First-principles data

ordered ZnSe0.5Te0.5 (R-3m) by PET-OMAD-S (machine-learned potential) -> elastic constant C44 33.94 GPa, Poisson's ratio (Hill average) 0.318, longitudinal speed of sound in a polycrystal 3.807 km/s, transverse speed of sound in a polycrystal 1.967 km/s, elastic Debye temperature 239.8 K